With r²SCAN's bands and phonons, by Fröhlich's formula, we obtain for SrBiO2I [No. 63] a Fröhlich coupling α of the more strongly coupled carrier of 4.6.